Hg2Ca3 (P4/mbm, no. 127); DFT (r2SCAN); square root of the Fermi-surface average of v_F² 5.24 10⁵ m/s; intermediate plasma frequency ωp normalized to the smallest ωp 1.0
elpasolite CLLB (Fm-3m, no. 225); DFT (r2SCAN); magnetic moment 0.00 μB per atom
CsNaPb2Te3 (R3m); DFT (r2SCAN); calculated density 5.90 g/cc; energy relative to the most stable decomposition products 55 meV/atom; cohesive energy Ec 2.79 eV per atom
TlLuO2 (R-3m); DFT (r2SCAN); maximum eigenvalue of the hole effective-mass tensor 2.25 m0; VB1–VB2 splitting at the VBM 0.63 eV; smallest vertical gap to the next band up among states near the conduction band edge 3.42 eV; smallest energy separation to the next band among states near the valence band maximum 0.53 eV
Cd5Si5Sb2As8 (C2, no. 5); DFT (r2SCAN); calculated density 5.10 g/cc; energy relative to the most stable decomposition products 26 meV/atom; cohesive energy Ec 2.98 eV per atom
Mg2BiNa3O6 (C2/m, no. 12); DFT (r2SCAN); magnetic moment 0.00 μB per atom
Th5SiBi3 (P63/mcm, no. 193); PBEsol, quasi-harmonic to first order; average linear thermal expansion coefficient at 300 K (PBEsol) 9.5 ×10⁻⁶ K⁻¹; linear thermal expansivity α averaged from 300 K to 1000 K using the PBEsol functional 9.7 ×10⁻⁶ K⁻¹; PBEsol Grüneisen parameter γ at 300 K 1.68; PBEsol thermal pressure coefficient at 300 K 2.42 MPa/K
PtGeS (Pmn21); r2SCAN, from the elastic constants; polycrystalline P-wave velocity VP 5.07 km/s; polycrystalline transverse sound velocity 2.80 km/s; ΘD (elastic) 352 K